Relaxed structures from a DFT study of these cases:
- interstitial N in WSi2 (I4/mmm)
- a neutral Si vacancy in WSi2 (I4/mmm)
- N trapped at a vacancy of Si in WSi2 (I4/mmm)
- a neutral W vacancy in WSi2 (I4/mmm)
- N trapped at a vacancy of W in WSi2 (I4/mmm)
- N migration by the interstitial mechanism in WSi2 (I4/mmm)

They can include metastable forms, forms that only their symmetry keeps from distorting, and reference structures, such as a clean host or a free molecule. Many lattices were held, and may come from another functional. Learned potentials proposed many of the starting structures, and made any amorphous part.

A supercell (1 N, 128 Si and 64 W atoms), relaxed in r2SCAN:
193
Lattice="0 12.8529 -7.8052 0 12.8529 7.8052 12.8529 0 7.8052" pbc="T T T"
Si 0.004 9.633 -5.185
Si 0.002 12.853 -5.188
Si 3.218 12.853 -5.191
Si 0.004 16.073 -5.185
W 1.612 11.247 -3.904
W 1.613 14.459 -3.904
Si 0.002 6.427 -2.611
Si 0.003 9.635 -2.616
Si 3.217 9.641 -2.613
Si 0.002 12.853 -2.616
Si 3.219 12.853 -2.613
Si 6.439 12.853 -2.613
Si 0.003 16.07 -2.616
Si 3.217 16.064 -2.613
Si 0.002 19.278 -2.611
Si 1.613 4.827 -1.287
Si 1.613 8.031 -1.294
Si 4.82 8.034 -1.29
Si 1.605 11.246 -1.294
Si 4.822 11.246 -1.289
Si 8.033 11.218 -1.273
Si 1.605 14.46 -1.294
Si 4.822 14.459 -1.289
Si 8.032 14.487 -1.273
Si 1.613 17.674 -1.294
Si 4.82 17.671 -1.29
Si 1.613 20.878 -1.287
W 0.017 3.238 0.027
W 3.218 3.216 0.005
W 0.006 6.426 0.002
W 3.219 6.426 -0.001
W 6.42 6.426 -0.001
W 0.013 9.623 -0.02
W 3.216 9.641 0.001
W 6.422 9.637 0.005
W 9.622 9.614 0.027
W 0.001 12.853 -0.022
W 3.213 12.853 0
W 6.43 12.853 0.001
W 9.645 12.853 -0.005
W 0.013 16.083 -0.02
W 3.215 16.064 0
W 6.421 16.069 0.005
W 9.622 16.091 0.027
W 0.006 19.279 0.002
W 3.219 19.279 -0.001
W 6.42 19.279 -0.001
W 0.017 22.467 0.027
W 3.218 22.49 0.005
Si 1.613 1.61 1.297
Si 1.616 4.83 1.299
Si 4.822 4.818 1.292
Si 1.614 8.027 1.285
Si 4.817 8.034 1.291
Si 8.023 8.023 1.299
Si 1.599 11.246 1.282
Si 4.816 11.249 1.291
Si 8.027 11.243 1.297
Si 11.246 11.24 1.306
Si 1.599 14.459 1.282
Si 4.816 14.456 1.291
Si 8.027 14.463 1.297
Si 11.246 14.465 1.306
Si 1.614 17.678 1.285
Si 4.817 17.671 1.291
Si 8.023 17.683 1.299
Si 1.616 20.876 1.299
Si 4.822 20.887 1.292
Si 1.613 24.096 1.297
Si 3.217 3.212 2.615
Si 6.428 3.214 2.613
Si 0.005 6.43 2.617
Si 3.218 6.427 2.615
Si 6.421 6.426 2.615
Si 9.634 6.423 2.616
Si 0.015 9.606 2.578
Si 3.212 9.638 2.613
Si 6.422 9.64 2.615
Si 9.635 9.633 2.621
Si 3.195 12.853 2.614
Si 6.421 12.853 2.615
Si 9.637 12.853 2.618
Si 0.015 16.098 2.578
Si 3.212 16.067 2.613
Si 6.422 16.065 2.615
Si 9.635 16.073 2.621
Si 0.005 19.276 2.617
Si 3.218 19.279 2.615
Si 6.421 19.28 2.615
Si 9.634 19.282 2.616
Si 3.217 22.493 2.615
Si 6.428 22.491 2.613
W 4.83 1.604 3.904
W 1.614 4.823 3.906
W 4.82 4.818 3.904
W 8.024 4.821 3.901
W 11.246 4.842 3.917
W 1.615 8.032 3.901
W 4.819 8.035 3.904
W 8.026 8.029 3.906
W 11.246 8.031 3.905
W 4.81 11.248 3.904
W 8.027 11.246 3.901
W 11.246 11.243 3.898
W 1.581 11.253 3.911
W 1.581 14.452 3.911
W 4.809 14.457 3.904
W 8.027 14.459 3.901
W 11.246 14.462 3.898
W 1.615 17.674 3.901
W 4.819 17.671 3.904
W 8.026 17.676 3.906
W 11.246 17.674 3.905
W 1.614 20.882 3.906
W 4.82 20.887 3.904
W 8.024 20.884 3.901
W 11.246 20.863 3.916
W 4.829 24.101 3.904
Si 6.431 3.211 5.191
Si 9.63 3.226 5.202
Si 3.218 6.426 5.194
Si 6.421 6.426 5.194
Si 9.637 6.427 5.194
Si 0.009 9.626 5.202
Si 3.209 9.642 5.191
Si 6.422 9.641 5.192
Si 9.636 9.635 5.189
Si 3.201 12.853 5.193
Si 6.42 12.853 5.192
Si 9.637 12.853 5.189
Si 0.01 16.079 5.202
Si 3.209 16.064 5.191
Si 6.422 16.064 5.192
Si 9.636 16.07 5.189
Si 3.218 19.279 5.194
Si 6.422 19.279 5.194
Si 9.637 19.278 5.194
Si 6.431 22.495 5.191
Si 9.63 22.479 5.202
Si 0.074 12.853 5.277
Si 8.026 4.827 6.519
Si 11.246 4.834 6.522
Si 4.819 8.034 6.516
Si 8.027 8.031 6.511
Si 11.246 8.03 6.511
Si 1.607 11.218 6.532
Si 4.817 11.246 6.516
Si 8.035 11.246 6.511
Si 11.246 11.237 6.508
Si 1.607 14.487 6.532
Si 4.817 14.459 6.517
Si 8.035 14.46 6.511
Si 11.246 14.468 6.508
Si 4.819 17.671 6.516
Si 8.027 17.674 6.511
Si 11.246 17.676 6.511
Si 8.026 20.878 6.518
Si 11.246 20.871 6.522
Si 11.246 1.724 6.596
Si 11.246 23.982 6.596
W 9.633 6.427 7.807
W 6.424 9.641 7.806
W 9.626 9.623 7.785
W 3.209 12.853 7.807
W 6.426 12.853 7.805
W 9.638 12.853 7.783
W 6.424 16.064 7.806
W 9.626 16.082 7.785
W 9.633 19.279 7.807
Si 11.246 4.836 9.107
Si 8.025 8.027 9.09
Si 11.246 8.024 9.083
Si 4.823 11.249 9.096
Si 8.041 11.246 9.087
Si 11.246 11.218 9.079
Si 4.824 14.456 9.096
Si 8.041 14.459 9.087
Si 11.246 14.487 9.08
Si 8.025 17.678 9.09
Si 11.246 17.682 9.083
Si 11.246 20.869 9.107
Si 9.624 9.607 10.383
Si 6.445 12.853 10.419
Si 9.675 12.852 10.368
Si 12.817 12.853 10.368
Si 9.624 16.099 10.383
W 11.246 11.045 11.598
W 11.246 14.659 11.6
W 8.058 11.253 11.717
W 8.059 14.453 11.717
N 11.247 12.851 12.567
Si 9.566 12.853 13.082
W 12.848 12.853 15.605

A supercell (1 N, 127 Si and 64 W atoms), relaxed in r2SCAN:
192
Lattice="0 12.8529 -7.8052 0 12.8529 7.8052 12.8529 0 7.8052" pbc="T T T"
Si 3.248 12.867 -5.163
Si -0.001 16.056 -5.189
W 4.857 11.257 -3.879
W 1.605 14.471 -3.898
W 1.689 11.314 -3.834
Si 0.025 9.64 -2.761
Si 0.002 6.436 -2.602
Si 3.213 9.64 -2.571
Si 0.002 12.844 -2.602
Si 3.212 12.854 -2.588
Si 6.435 12.862 -2.604
Si 0 16.064 -2.61
Si 3.211 16.067 -2.607
Si 1.607 4.817 -1.286
Si 1.601 8.041 -1.286
Si 4.828 8.028 -1.279
Si 1.601 11.239 -1.286
Si 4.828 11.252 -1.279
Si 8.033 11.252 -1.294
Si 1.607 14.463 -1.286
Si 4.823 14.465 -1.284
Si 8.038 14.461 -1.289
Si 1.601 17.683 -1.286
Si 4.818 17.677 -1.285
Si 1.595 20.85 -1.337
W -0.001 3.203 0.004
W 3.214 3.203 0.005
W 0 6.417 0.008
W 3.222 6.414 0.011
W 3.228 9.64 0.017
W 6.426 9.64 0.003
W 9.602 9.64 -0.022
W 0 12.863 0.008
W 3.222 12.866 0.011
W 6.434 12.859 0.004
W 9.645 12.853 -0.004
W -0.001 16.077 0.004
W 3.213 16.077 0.005
W 6.428 16.069 0.002
W 0.015 19.295 0.008
W 3.201 19.298 0.017
W 6.42 19.28 -0.001
W 0.016 25.691 0.007
N 1.333 22.493 1.157
Si 1.599 1.597 1.304
Si 1.605 4.814 1.293
Si 4.821 4.817 1.294
Si 1.607 8.031 1.283
Si 4.824 8.032 1.295
Si 8.044 8.043 1.293
Si 1.606 11.249 1.283
Si 4.824 11.248 1.295
Si 8.044 11.237 1.293
Si 11.278 11.176 1.3
Si 11.253 14.44 1.296
Si 1.605 14.466 1.293
Si 4.821 14.463 1.294
Si 8.037 14.458 1.292
Si 1.599 17.683 1.304
Si 4.822 17.673 1.293
Si 8.034 17.674 1.287
Si 4.795 20.89 1.305
Si 1.59 20.794 1.443
Si 1.591 24.192 1.443
Si 3.212 3.21 2.617
Si 6.43 3.217 2.614
Si 3.216 6.422 2.61
Si 6.432 6.429 2.612
Si 9.644 6.436 2.605
Si 3.215 9.64 2.606
Si 6.432 9.64 2.612
Si 9.701 9.64 2.606
Si 9.644 12.844 2.605
Si 12.834 12.785 2.638
Si 3.215 12.858 2.61
Si 6.432 12.851 2.612
Si -0.001 16.077 2.616
Si 3.212 16.07 2.617
Si 6.43 16.063 2.614
Si 9.643 16.058 2.61
Si 3.248 19.266 2.641
Si 6.428 19.278 2.611
Si 9.635 19.273 2.599
Si 6.428 22.493 2.618
Si 3.265 22.493 2.735
W 4.828 1.616 3.912
W 8.033 1.614 3.9
W 1.608 4.822 3.906
W 4.82 4.82 3.907
W 8.034 4.822 3.902
W 1.604 8.032 3.887
W 4.821 8.026 3.898
W 8.023 8.037 3.9
W 11.212 7.999 3.922
W 1.604 11.249 3.887
W 8.023 11.242 3.9
W 4.821 11.254 3.898
W 11.211 11.281 3.922
W 1.607 14.458 3.906
W 4.82 14.46 3.907
W 8.034 14.458 3.902
W 11.249 14.466 3.903
W 1.605 17.662 3.908
W 4.828 17.664 3.912
W 8.033 17.667 3.9
W 11.244 17.668 3.899
W 4.857 20.876 3.926
W 8.032 20.88 3.896
W 1.69 20.818 3.971
Si 6.431 3.22 5.197
Si 9.643 3.22 5.192
Si 3.213 6.426 5.189
Si 6.429 6.433 5.193
Si 9.657 6.45 5.187
Si 3.208 9.64 5.175
Si 6.425 9.64 5.189
Si 9.647 9.64 5.186
Si 6.43 12.847 5.193
Si 9.658 12.83 5.187
Si 3.213 12.854 5.189
Si 0 16.068 5.195
Si 3.211 16.066 5.198
Si 6.431 16.06 5.197
Si 9.643 16.06 5.192
Si 3.212 19.279 5.217
Si 6.435 19.271 5.201
Si 9.633 19.274 5.184
Si 12.84 19.277 5.181
Si 6.439 22.493 5.205
Si 9.632 22.493 5.172
Si 11.243 1.607 6.516
Si 8.036 4.825 6.513
Si 11.246 4.823 6.514
Si 4.802 8.036 6.513
Si 8.029 8.034 6.511
Si 11.261 8.048 6.497
Si 4.802 11.244 6.513
Si 8.029 11.246 6.511
Si 11.261 11.232 6.497
Si 1.596 11.283 6.468
Si 1.601 14.45 6.519
Si 4.818 14.455 6.52
Si 8.036 14.455 6.513
Si 11.246 14.457 6.514
Si 4.823 17.668 6.521
Si 8.039 17.672 6.516
Si 11.243 17.673 6.516
Si 8.034 20.881 6.511
Si 11.225 20.865 6.475
Si 11.224 24.121 6.475
W 12.74 22.493 7.598
W 3.195 9.64 7.746
W 9.64 3.21 7.804
W 9.632 6.422 7.802
W 6.398 9.64 7.808
W 9.623 9.64 7.803
W 12.851 9.64 7.789
W 3.202 12.835 7.822
W 6.42 12.853 7.804
W 9.632 12.858 7.802
W 6.428 16.063 7.807
W 9.64 16.07 7.804
W 6.434 19.273 7.809
W 9.646 19.28 7.802
Si 11.246 4.816 9.093
Si 8.026 8.033 9.089
Si 11.239 8.03 9.079
Si 4.795 11.243 9.11
Si 8.026 11.247 9.089
Si 11.239 11.25 9.079
Si 4.822 14.46 9.098
Si 8.034 14.459 9.093
Si 11.246 14.464 9.093
Si 8.038 17.675 9.097
Si 11.253 17.693 9.101
Si 11.278 20.957 9.105
Si 12.851 6.42 10.407
Si 9.633 9.64 10.403
Si 12.841 9.64 10.389
Si 6.428 12.855 10.417
Si 9.635 12.86 10.404
Si 12.851 12.86 10.407
Si 9.643 16.075 10.415
Si 12.834 19.348 10.443
W 11.227 8.014 11.673
W 8.032 11.253 11.701
W 11.227 11.265 11.673
W 11.244 14.464 11.705
W 11.249 17.667 11.708
Si 12.82 9.64 12.929
Si 9.633 12.859 12.989
Si 12.84 12.856 12.986

A supercell (1 N, 127 Si and 64 W atoms), relaxed in r2SCAN:
192
Lattice="0 12.8529 -7.8052 0 12.8529 7.8052 12.8529 0 7.8052" pbc="T T T"
Si 0 12.83 -5.223
Si 3.189 12.829 -5.199
Si 0 16.06 -5.197
N 0 9.64 -4.177
W 1.594 8.046 -3.902
W 1.594 11.234 -3.902
W 4.804 11.243 -3.903
W 1.603 14.445 -3.903
W 4.815 14.455 -3.905
Si 0 6.427 -2.603
Si 3.212 9.64 -2.603
Si 3.204 12.845 -2.609
Si 0 12.853 -2.603
Si 6.423 12.853 -2.615
Si 0 16.061 -2.615
Si 3.213 16.064 -2.615
Si 0 19.279 -2.618
Si 0.001 9.641 -2.423
Si 1.607 4.82 -1.29
Si 1.618 8.022 -1.285
Si 4.819 8.033 -1.29
Si 4.819 11.247 -1.29
Si 8.034 11.245 -1.294
Si 1.618 11.258 -1.285
Si 1.607 14.459 -1.29
Si 4.82 14.46 -1.292
Si 8.039 14.453 -1.289
Si 1.605 17.674 -1.294
Si 4.813 17.679 -1.289
Si 1.609 20.884 -1.297
W 0 22.493 -0.094
W 0 3.219 -0.001
W 0 6.431 0.003
W 3.218 6.421 0.005
W 0 9.64 0.034
W 3.209 9.64 0.003
W 6.421 9.64 -0.001
W 0 12.849 0.003
W 9.646 12.847 -0.002
W 3.218 12.859 0.005
W 6.428 12.852 -0.002
W 0 16.061 -0.001
W 3.212 16.068 -0.001
W 6.426 16.066 -0.001
W 0 19.262 -0.021
W 3.207 19.286 -0.001
Si 1.602 1.592 1.286
Si 1.607 4.815 1.29
Si 4.822 4.818 1.29
Si 1.613 8.026 1.297
Si 4.824 8.032 1.29
Si 8.048 8.038 1.286
Si 4.825 11.247 1.29
Si 8.048 11.242 1.286
Si 11.337 11.156 1.3
Si 1.613 11.254 1.297
Si 11.251 14.445 1.286
Si 1.607 14.465 1.29
Si 4.822 14.462 1.29
Si 8.039 14.454 1.289
Si 1.602 17.688 1.286
Si 4.814 17.679 1.289
Si 8.031 17.671 1.29
Si 4.804 20.891 1.286
Si 1.516 20.977 1.3
Si 1.516 24.009 1.3
Si 3.211 3.207 2.61
Si 6.426 3.213 2.612
Si 0 6.423 2.613
Si 3.216 6.423 2.613
Si 6.433 6.428 2.61
Si 9.664 6.451 2.606
Si 0 9.64 2.627
Si 3.216 9.64 2.613
Si 6.433 9.64 2.609
Si 9.663 9.64 2.583
Si 9.664 12.829 2.606
Si 0 12.856 2.613
Si 3.216 12.856 2.613
Si 6.433 12.851 2.61
Si 0 16.073 2.608
Si 3.211 16.073 2.61
Si 6.426 16.066 2.612
Si 9.641 16.059 2.61
Si 0 19.303 2.583
Si 3.189 19.304 2.606
Si 6.419 19.281 2.61
Si 9.636 19.276 2.613
Si 3.19 22.493 2.582
Si 6.42 22.493 2.608
W 8.031 1.609 3.901
W 1.608 4.811 3.899
W 4.822 4.818 3.901
W 8.038 4.825 3.9
W 11.249 4.835 3.902
W 1.613 8.027 3.893
W 4.829 8.032 3.899
W 8.048 8.037 3.902
W 11.259 8.046 3.903
W 4.829 11.248 3.899
W 8.048 11.243 3.902
W 11.259 11.234 3.903
W 1.613 11.253 3.893
W 11.249 14.445 3.902
W 1.608 14.469 3.899
W 4.822 14.462 3.901
W 8.038 14.455 3.9
W 1.604 17.688 3.902
W 4.815 17.678 3.9
W 8.031 17.671 3.901
W 11.245 17.664 3.899
W 4.805 20.889 3.902
W 8.024 20.885 3.899
Si 6.426 3.213 5.191
Si 9.64 3.216 5.191
Si 3.213 6.426 5.192
Si 6.429 6.427 5.191
Si 9.648 6.435 5.196
Si 0 9.64 5.19
Si 3.213 9.64 5.188
Si 6.431 9.64 5.19
Si 9.64 9.64 5.202
Si 9.648 12.845 5.196
Si 0 12.853 5.187
Si 3.213 12.854 5.191
Si 6.429 12.853 5.191
Si 0 16.071 5.19
Si 3.213 16.069 5.19
Si 6.426 16.066 5.191
Si 9.64 16.064 5.191
Si 3.204 19.288 5.196
Si 6.423 19.28 5.191
Si 9.639 19.279 5.192
Si 6.421 22.493 5.19
Si 9.639 22.493 5.187
Si 11.248 1.606 6.511
Si 8.032 4.819 6.513
Si 11.246 4.82 6.515
Si 4.819 8.035 6.511
Si 8.033 8.033 6.515
Si 11.235 8.022 6.52
Si 1.609 11.249 6.509
Si 4.819 11.245 6.511
Si 8.033 11.247 6.515
Si 11.235 11.258 6.52
Si 1.605 14.459 6.511
Si 4.813 14.453 6.516
Si 8.032 14.46 6.513
Si 11.246 14.459 6.515
Si 4.82 17.672 6.513
Si 8.039 17.679 6.517
Si 11.248 17.674 6.511
Si 8.034 20.888 6.511
Si 11.243 20.884 6.509
Si 11.243 24.102 6.508
W 9.64 3.212 7.804
W 6.425 6.428 7.804
W 9.634 6.421 7.81
W 3.231 9.64 7.784
W 6.432 9.64 7.804
W 9.644 9.64 7.808
W 3.207 12.847 7.804
W 0 12.871 7.784
W 6.425 12.852 7.804
W 9.634 12.858 7.81
W 3.212 16.065 7.804
W 6.426 16.066 7.804
W 9.64 16.068 7.804
W 6.428 19.281 7.804
W 9.646 19.286 7.804
W 9.622 22.493 7.784
Si 11.245 4.815 9.095
Si 8.028 8.032 9.095
Si 11.239 8.026 9.102
Si 4.804 11.242 9.092
Si 8.028 11.248 9.095
Si 11.239 11.254 9.103
Si 4.814 14.454 9.094
Si 8.031 14.462 9.095
Si 11.245 14.465 9.095
Si 8.039 17.679 9.094
Si 11.251 17.688 9.092
Si 11.337 20.977 9.106
Si 9.636 9.64 10.419
Si 6.419 12.851 10.415
Si 9.636 12.856 10.418
Si 9.641 16.073 10.415
W 11.24 8.027 11.698
W 8.024 11.248 11.704
W 11.24 11.253 11.698
W 11.245 14.469 11.704
Si 9.639 12.854 12.997

A supercell (1 N, 128 Si and 63 W atoms), relaxed in r2SCAN:
192
Lattice="0 12.8529 -7.8052 0 12.8529 7.8052 12.8529 0 7.8052" pbc="T T T"
Si 3.186 12.876 -5.208
Si -0.001 16.033 -5.212
Si 0.003 12.85 -4.886
W 1.608 8.038 -3.903
W 1.613 11.239 -3.891
W 4.815 11.244 -3.903
W 1.606 14.46 -3.879
W 4.812 14.457 -3.904
W 1.603 17.665 -3.903
Si -0.001 6.425 -2.616
Si 0.001 9.635 -2.608
Si 3.223 9.63 -2.608
Si 3.217 12.852 -2.608
Si 6.428 12.854 -2.616
Si 3.217 16.072 -2.616
Si 0 19.28 -2.616
Si 1.616 4.819 -1.299
Si 1.606 8.027 -1.288
Si 4.824 8.029 -1.287
Si 1.614 11.238 -1.275
Si 4.825 11.247 -1.288
Si 8.034 11.236 -1.298
Si 1.615 14.471 -1.276
Si 4.823 14.459 -1.29
Si 8.034 14.471 -1.299
Si 1.607 17.678 -1.288
Si 4.823 17.673 -1.292
Si 1.617 20.889 -1.299
W 0.001 3.238 -0.019
W 0 6.415 -0.005
W 3.21 6.433 0
W 6.426 6.427 -0.001
W 0 9.639 0.006
W 3.212 9.641 0.002
W 6.419 9.642 0
W -0.001 12.853 0.028
W 3.213 12.852 0.006
W 6.437 12.852 -0.004
W 9.613 12.852 -0.019
W 0 16.072 0.011
W 3.212 16.065 0
W 6.42 16.064 -0.002
W 0.001 19.301 -0.002
W 3.215 19.273 -0.003
W 0.011 22.499 -0.007
Si 1.363 1.368 1.16
Si 11.481 11.487 1.163
N 12.682 13.018 1.209
Si 11.354 14.35 1.233
Si 1.614 4.793 1.289
Si 4.818 4.819 1.286
Si 1.608 8.026 1.289
Si 4.821 8.031 1.289
Si 8.034 8.035 1.286
Si 1.609 11.244 1.3
Si 4.826 11.244 1.289
Si 8.059 11.239 1.289
Si 1.608 14.464 1.298
Si 4.826 14.46 1.288
Si 8.048 14.466 1.29
Si 1.608 17.679 1.289
Si 4.823 17.672 1.288
Si 8.035 17.67 1.286
Si 1.616 20.887 1.294
Si 4.824 20.882 1.286
Si 1.678 24.028 1.257
Si 3.179 3.183 2.587
Si 6.418 3.211 2.609
Si 0.001 6.415 2.609
Si 3.211 6.42 2.61
Si 6.426 6.426 2.612
Si 9.641 6.434 2.609
Si -0.001 9.633 2.614
Si 3.214 9.638 2.615
Si 6.432 9.642 2.61
Si 9.669 9.673 2.588
Si 12.83 9.667 2.598
Si -0.001 12.853 2.636
Si 3.22 12.853 2.614
Si 6.437 12.852 2.609
Si 9.671 12.853 2.594
Si 9.658 16.047 2.603
Si -0.001 16.075 2.615
Si 3.216 16.068 2.615
Si 6.429 16.063 2.611
Si 3.215 19.277 2.612
Si 6.429 19.276 2.613
Si 9.642 19.276 2.611
Si 3.22 22.485 2.613
Si 6.428 22.49 2.612
W 4.815 4.815 3.896
W 8.031 4.821 3.902
W 1.608 8.03 3.898
W 4.82 8.032 3.902
W 8.037 8.038 3.896
W 11.248 8.04 3.901
W 1.604 11.248 3.909
W 4.822 11.244 3.898
W 8.04 11.25 3.902
W 11.245 11.246 3.926
W 1.603 14.457 3.91
W 4.821 14.458 3.896
W 8.035 14.459 3.903
W 1.608 17.678 3.893
W 4.822 17.673 3.901
W 8.035 17.671 3.9
W 11.246 17.67 3.903
W 4.823 20.882 3.902
W 8.033 20.884 3.901
W 11.226 14.48 3.953
Si 6.423 3.216 5.188
Si 9.651 3.202 5.197
Si 3.214 6.423 5.187
Si 6.429 6.423 5.186
Si 9.637 6.429 5.188
Si 0.005 9.637 5.194
Si 6.43 9.638 5.187
Si 9.634 9.635 5.19
Si 3.197 9.656 5.199
Si 3.215 12.848 5.194
Si 6.425 12.853 5.189
Si 9.632 12.856 5.201
Si 3.202 16.057 5.195
Si 6.428 16.067 5.19
Si 9.631 16.074 5.2
Si 12.849 16.073 5.201
Si 3.215 19.281 5.19
Si 6.428 19.277 5.193
Si 9.639 19.277 5.19
Si 6.425 22.491 5.19
Si 9.649 22.503 5.195
Si 12.843 12.862 5.3
Si 11.275 1.577 6.535
Si 8.042 4.811 6.517
Si 11.234 4.819 6.507
Si 4.829 8.024 6.509
Si 8.033 8.03 6.513
Si 11.246 8.029 6.516
Si 4.817 11.235 6.506
Si 8.027 11.246 6.517
Si 11.235 11.238 6.529
Si 1.583 14.445 6.534
Si 4.813 14.47 6.509
Si 8.026 14.461 6.518
Si 11.233 14.473 6.536
Si 4.807 17.66 6.518
Si 8.028 17.677 6.518
Si 11.245 17.68 6.518
Si 8.046 20.899 6.518
Si 11.236 20.892 6.509
Si 11.261 24.124 6.534
Si 1.54 11.312 6.558
W 9.626 3.226 7.796
W 6.429 6.424 7.802
W 9.641 6.432 7.804
W 3.236 9.616 7.801
W 6.432 9.637 7.802
W 9.641 9.64 7.805
W 3.207 12.842 7.798
W 6.405 12.851 7.803
W 9.633 12.852 7.816
W 3.232 16.085 7.785
W 6.432 16.063 7.805
W 9.638 16.068 7.81
W 9.642 19.274 7.805
W 9.621 22.474 7.785
Si 11.239 4.804 9.095
Si 8.033 8.029 9.093
Si 11.246 8.026 9.094
Si 4.818 11.236 9.099
Si 8.027 11.245 9.094
Si 11.242 11.244 9.104
Si 4.79 14.47 9.091
Si 8.024 14.462 9.094
Si 11.241 14.464 9.105
Si 8.03 17.676 9.094
Si 11.243 17.681 9.094
Si 11.236 20.916 9.091
Si 9.638 9.637 10.42
Si 6.415 12.856 10.415
Si 9.63 12.853 10.42
Si 9.635 16.07 10.42
Si 12.849 19.29 10.415
W 11.247 8.032 11.701
W 8.027 11.245 11.698
W 11.248 11.25 11.715
W 8.026 14.463 11.7
W 11.247 14.458 11.716
W 11.243 17.679 11.7
Si 9.629 12.855 12.997
Si 12.85 12.855 13.021
Si 12.85 16.076 12.997

A supercell (1 N, 128 Si and 63 W atoms), relaxed in r2SCAN:
192
Lattice="0 12.8529 -7.8052 0 12.8529 7.8052 12.8529 0 7.8052" pbc="T T T"
Si -0.001 9.671 -5.213
Si 3.18 12.83 -5.211
Si -0.001 16.05 -5.204
W 1.604 8.036 -3.902
W 1.615 11.236 -3.864
W 4.814 11.247 -3.903
W 1.608 14.464 -3.891
W 4.814 14.459 -3.902
W 1.607 17.668 -3.904
Si -0.001 6.425 -2.616
Si -0.001 9.633 -2.605
Si 3.216 9.635 -2.612
Si 3.216 12.852 -2.607
Si 6.427 12.852 -2.616
Si -0.001 16.07 -2.608
Si 3.221 16.073 -2.611
Si -0.001 19.281 -2.616
Si -0.001 12.838 -2.522
Si 1.617 4.816 -1.298
Si 1.607 8.027 -1.288
Si 4.823 8.032 -1.29
Si 1.615 11.235 -1.275
Si 4.824 11.245 -1.288
Si 8.037 11.234 -1.297
Si 1.613 14.465 -1.277
Si 4.824 14.459 -1.288
Si 8.035 14.469 -1.298
Si 1.605 17.676 -1.289
Si 4.821 17.676 -1.289
Si 1.617 20.884 -1.299
W -0.001 3.212 -0.005
W -0.001 6.407 -0.002
W 3.214 6.431 -0.003
W 6.428 6.428 -0.001
W -0.001 9.633 0.011
W 3.213 9.639 0.002
W 6.42 9.642 -0.001
W -0.001 12.852 0.026
W 3.215 12.853 0.008
W 6.441 12.854 -0.003
W 9.628 12.862 -0.012
W -0.001 16.064 0.005
W 3.211 16.064 0.001
W 6.42 16.066 -0.002
W -0.001 19.284 -0.005
W 3.21 19.271 0
W -0.001 22.447 -0.024
Si 1.607 1.613 1.234
Si 11.43 11.42 1.2
N 12.849 12.606 1.188
Si 11.249 14.461 1.233
Si 1.418 24.275 1.198
Si 1.616 4.814 1.291
Si 4.82 4.82 1.286
Si 1.608 8.027 1.289
Si 4.823 8.032 1.289
Si 8.036 8.035 1.286
Si 1.609 11.241 1.298
Si 4.827 11.245 1.289
Si 8.056 11.238 1.287
Si 1.609 14.46 1.299
Si 4.824 14.461 1.29
Si 8.04 14.467 1.294
Si 1.607 17.678 1.289
Si 4.819 17.675 1.289
Si 8.031 17.673 1.286
Si 1.612 20.904 1.289
Si 4.816 20.888 1.286
Si 3.207 3.205 2.604
Si 6.425 3.214 2.612
Si -0.001 6.418 2.611
Si 3.215 6.426 2.611
Si 6.428 6.428 2.612
Si 9.642 6.43 2.611
Si -0.001 9.63 2.615
Si 3.216 9.637 2.615
Si 6.432 9.642 2.61
Si 9.669 9.664 2.595
Si 9.671 12.83 2.594
Si -0.001 12.852 2.635
Si 3.22 12.852 2.615
Si 6.436 12.851 2.611
Si -0.001 16.072 2.615
Si 3.213 16.067 2.616
Si 6.426 16.067 2.612
Si 9.645 16.057 2.603
Si -0.001 19.288 2.61
Si 3.21 19.283 2.611
Si 6.423 19.281 2.612
Si 9.636 19.278 2.611
Si 3.182 22.517 2.595
Si 6.419 22.495 2.61
Si 12.852 12.876 2.878
W 4.82 4.82 3.9
W 8.033 4.82 3.903
W 1.609 8.026 3.893
W 4.821 8.032 3.901
W 8.036 8.036 3.898
W 11.247 8.036 3.903
W 1.603 11.247 3.911
W 4.822 11.245 3.896
W 8.037 11.247 3.902
W 11.235 11.236 3.942
W 1.603 14.456 3.91
W 4.823 14.461 3.897
W 8.038 14.459 3.903
W 11.243 14.464 3.914
W 1.606 17.673 3.898
W 4.818 17.672 3.903
W 8.031 17.673 3.9
W 11.244 17.668 3.901
W 4.815 20.889 3.898
W 8.03 20.885 3.901
Si 6.423 3.213 5.189
Si 9.655 3.195 5.201
Si 3.215 6.424 5.189
Si 6.426 6.43 5.19
Si 9.638 6.429 5.188
Si -0.001 9.625 5.191
Si 3.201 9.649 5.197
Si 6.428 9.638 5.189
Si 9.635 9.635 5.194
Si -0.001 12.848 5.215
Si 3.218 12.855 5.195
Si 6.424 12.852 5.19
Si 9.635 12.852 5.198
Si 3.196 16.048 5.201
Si -0.001 16.068 5.195
Si 6.428 16.066 5.189
Si 9.63 16.073 5.194
Si 3.213 19.282 5.188
Si 6.426 19.283 5.19
Si 9.636 19.277 5.189
Si 6.423 22.491 5.189
Si 9.65 22.502 5.197
Si 8.03 4.822 6.513
Si 11.235 4.816 6.508
Si 4.807 8.044 6.519
Si 8.028 8.032 6.515
Si 11.244 8.027 6.517
Si 4.814 11.235 6.508
Si 8.027 11.245 6.517
Si 11.236 11.235 6.531
Si 1.578 11.265 6.536
Si 4.816 14.469 6.508
Si 8.027 14.459 6.517
Si 11.238 14.465 6.529
Si 4.822 17.675 6.513
Si 8.03 17.676 6.516
Si 11.246 17.676 6.516
Si 8.044 20.897 6.519
Si 11.235 20.884 6.506
Si 11.274 24.118 6.536
Si 11.306 1.542 6.557
Si 1.544 14.395 6.557
W 9.623 3.23 7.801
W 6.424 6.428 7.804
W 9.638 6.431 7.803
W 3.228 9.622 7.79
W 6.431 9.642 7.804
W 9.638 9.639 7.808
W 3.223 12.862 7.794
W 6.409 12.854 7.802
W 9.636 12.853 7.814
W 3.229 16.083 7.801
W 6.431 16.066 7.804
W 9.64 16.064 7.806
W 9.641 19.271 7.805
W 9.623 22.476 7.79
Si 11.235 4.813 9.096
Si 8.028 8.033 9.094
Si 11.243 8.027 9.094
Si 4.795 11.237 9.092
Si 8.025 11.245 9.094
Si 11.242 11.241 9.103
Si 4.812 14.467 9.099
Si 8.027 14.461 9.095
Si 11.242 14.46 9.104
Si 8.032 17.675 9.094
Si 11.245 17.678 9.094
Si 11.24 20.903 9.094
Si 9.635 9.637 10.42
Si 6.415 12.851 10.416
Si 9.632 12.852 10.421
Si 9.638 16.067 10.421
W 11.242 8.026 11.698
W 8.029 11.245 11.701
W 11.248 11.247 11.716
W 8.029 14.461 11.702
W 11.249 14.456 11.716
W 11.245 17.673 11.703
Si 9.633 12.855 13
